Calculated properties

DFT-HSE06 run on GaP, H_i–N_P center, charge 0, spin 1/2, about C3v symmetry, nucleus: P with 4 Ga at 2.33 to 2.36 Å, 2.33 Å from the atom with the most spin, mean of 3 alike (remark: the isotropic part lacks core polarization) finished: weakest principal phosphorus-31 hyperfine coupling = 44.0 MHz, middle principal phosphorus-31 HFC value by magnitude = 47.4 MHz, largest-magnitude principal value of the ³¹P hyperfine tensor = 82.7 MHz